## one Ar atom on free-standing monolayer h-BN with a divacancy
RPBE-D3(0) on r2SCAN+rVV10 geometries results
remark: r2SCAN+rVV10 missed its lab check on the few such cases measured; bonds of the sheet break open; partly strain, at r2SCAN+rVV10's lattice constant
ΔE (free gas → permeation TS): 3.43 eV
energy barrier Eb for crossing the membrane from the physisorption well: 3.50 eV

## polar orthorhombic (Pca21) Hf0.5Zr0.5O2, (001) film at +1% biaxial strain, one quasi-random Hf16Zr16O64 cell, uniform polarization reversal through the tetragonal structure
HSE06 on r2SCAN+rVV10 geometries results
remark: not checked against measurements
energy barrier for polarization reversal: 61.6 meV per formula unit

## beta-trisilicon tetranitride, Sb_N center, 3-fold Si-coordinated N site, mean distance 1.74 Å, total magnetic moment 1 μB for q = -1 and 0 μB for q = -2, metastable configuration for q = -2
HSE06 results
remark: it has rearranged away from the named sites; one charge is never the lowest (negative U); such values missed their lab check
emission linewidth at 0 K for hole capture by the -2 charge state: 0.76 eV

## thermally driven ALD of WSi2 on Si-terminated tetragonal-phase WSi2(112) with W((CH3)3CN)2(N(CH3)2)2 in the first half-cycle and Si2H6 in the second, doses: 10 Pa for 2 s then 100 Pa for 10 s, with 5 s purges
a mean-field microkinetic model on optB88-vdW//rev-vdW-DF2 (worse than guessing on published processes) results
remark: this model missed its lab check; growth from the precursor alone may be false; the model has no sink for the precursor's carbon, so any that stays limits growth; saturation is unsure, as dense layers rebuild the surface; no growth of WSi2, with solid Si3N4 favoured; that may be false, as this functional puts deposition too far uphill; not yet steady
net areal density of Si atoms added per cycle at 300 °C: 0.019 atoms/nm²
net areal density of W atoms added per cycle at 300 °C: 0.0093 atoms/nm²

## InGaZnO4 in a low-density amorphous state at 5.24 g/cm³, O atom (bonded to 1 In and 2 Zn; 3.84 Å from the defect) at an O vacancy (charge 0; the missing O was bonded to 1 In, 1 Ga and 1 Zn; nearest metals Ga at 1.5 Å, In at 1.9 Å, Zn at 3.0 Å, Zn at 3.4 Å and Zn at 3.7 Å)
r2SCAN results
remark: such values missed their lab check; a learned potential made the glass
nuclear quadrupole coupling constant C_Q of ¹⁷O: 5.37 MHz
quadrupolar asymmetry: 0.57

## freestanding HfO2 membrane with (111) faces and 5 cation layers, derived from the polar oIII polymorph (Pca2_1), polar axis along c, 1×2 supercell, 1 O²⁻ transferred from the negative to the positive surface per 90 Å²
r2SCAN+rVV10 results
remark: not checked against measurements
bulk-referenced out-of-plane strain between cation planes 1 and 2 (labeled from the face with positive bound polarization charge): 0.7 %
bulk-referenced out-of-plane strain between cation planes 2 and 3 (labeled from the face with positive bound polarization charge): -0.2 %
bulk-referenced out-of-plane strain between cation planes 3 and 4 (labeled from the face with positive bound polarization charge): 0.1 %
bulk-referenced out-of-plane strain between cation planes 4 and 5 (labeled from the face with positive bound polarization charge): 0.0 %

## amorphous InGaZnO_x (In/Ga/Zn molar ratio 5/1/3), Zn atom (bonded to 5 O; 2.35 Å from the defect) at interstitial H (charge -1; as a hydroxyl; nearest metals Zn at 2.4 Å, In at 2.5 Å, In at 2.6 Å, In at 2.9 Å and In at 3.1 Å)
HSE06 on r2SCAN geometries results
remark: such values missed their lab check; a learned potential made the glass; it may ionize in a larger cell; metals trap two of the electrons, and in HSE06 such forms are almost never as stable as charge +1; includes a lasting rearrangement of the glass
⁶⁷Zn quadrupolar coupling constant C_Q: 15.9 MHz

## amorphous InGaZnO_x (In/Ga/Zn molar ratio 2/1/1), Ga atom (bonded to 4 O; 3.65 Å from the defect) at an O vacancy (charge 0; the missing O was bonded to 3 In and 1 Ga; nearest metals In at 1.8 Å, Ga at 1.9 Å, In at 2.6 Å, In at 3.4 Å and In at 3.6 Å)
r2SCAN results
remark: such values missed their lab check; a learned potential made the glass
⁷¹Ga quadrupole coupling constant (C_Q): 20.2 MHz
quadrupolar asymmetry: 0.79

## surface reaction RuH2(PF3)4* + H* → RuH(PF3)4* + H2* on the Ru/Si-terminated (110) surface of CsCl-type RuSi
RPBE//rev-vdW-DF2 results
remark: only an estimate, as no saddle converged
reaction barrier referenced to the separately adsorbed reactants: 0.47 eV

## initially bare Si(100), with buckled dimers (p(2×2)), after adsorbing 8.5 H per nm², reaction H(g) → H(surface), 1.18 nm² cell
RPBE//r2SCAN+rVV10 results
remark: r2SCAN+rVV10 missed its lab check on metals; a rebuilt layer, which a real surface needn't reach
mean energy of reaction for building up this coverage from zero: -2.98 eV

## amorphous SiO2 with 4.1 Si-CH3 groups/nm², C atom (in a molecule with no bond to the surface; bonded to 3 H and N; one of 8 alike) of intact adsorbed Sn(NMe2)4, surface concentration Γ = 0.69 nm⁻²
PBEsol ΔSCF on r2SCAN+rVV10 geometries results
remark: its lab check passed, but had no case like this; one small patch, and a learned potential made the glass
C 1s binding energy (referenced to the vacuum level of the adsorbate-free surface, calibrated to one measured line): 290.34 eV

## amorphous In-Ga-Zn oxide (In:Ga:Zn = 1:1:2), Zn atom (bonded to 4 O; 2.88 Å from the defect) at interstitial H (charge -1; as a hydroxyl; nearest metals Zn at 2.5 Å, Zn at 2.5 Å, Zn at 2.6 Å, Ga at 2.7 Å and In at 2.8 Å)
HSE06 on r2SCAN geometries results
remark: such values missed their lab check; a learned potential made the glass; metals trap two of the electrons, and in HSE06 such forms are almost never as stable as charge +1; includes a lasting rearrangement of the glass
⁶⁷Zn quadrupolar coupling constant C_Q: -28.8 MHz

## amorphous InGaZnO_x (In/Ga/Zn molar ratio 2/1/2), In atom (bonded to 5 O; 2.52 Å from the defect) at an O vacancy holding two H (charge +2; as one H on metal and a hydroxyl; the missing O was bonded to 3 In and 1 Ga; nearest metals Ga at 1.8 Å, In at 2.3 Å, In at 2.5 Å, In at 2.5 Å and Ga at 3.6 Å)
r2SCAN results
remark: such values missed their lab check, which had only other elements; a learned potential made the glass
QCC C_Q for In-115: -267 MHz
quadrupolar asymmetry: 0.60

## isolated system of one neutral hydrogen atom and one neutral tungsten atom, for the lowest-energy unrestricted determinant found
scalar-relativistic r2SCAN results
net number of unpaired electrons at 0.7 Å: 5
net number of unpaired electrons at 0.8 Å: 5
net number of unpaired electrons at 0.9 Å: 5
net number of unpaired electrons at 1 Å: 5
net number of unpaired electrons at 1.1 Å: 5
net number of unpaired electrons at 1.2 Å: 5

## amorphous In-Zn oxide (In:Zn = 1:2), Zn atom (bonded to 3 O; to 4 O without the defect; 3.93 Å from the defect) at interstitial H (charge -1; as a hydroxyl; nearest metals Zn at 2.4 Å, In at 2.4 Å, In at 2.8 Å, Zn at 3.0 Å and In at 3.0 Å)
LAK on r2SCAN geometries results
remark: such values missed their lab check; a learned potential made the glass; it may ionize in a larger cell; metals trap two of the electrons, and in HSE06 such forms are almost never as stable as charge +1
⁶⁷Zn quadrupolar coupling constant C_Q: 9.9 MHz

## one W atom on a substrate-free 1T-HfSe2 single layer with an isolated Se vacancy in the upper atomic plane of Se
RPBE on r2SCAN+rVV10 geometries results
remark: not checked against measurements; may not be converged; a trap on the path costs more to leave; assumes that the spin changes freely
out-of-plane diffusion barrier across the sheet from the top side, from the landing site: 1.23 eV
energy barrier for penetration through the sheet from below, measured from the landing site: 1.59 eV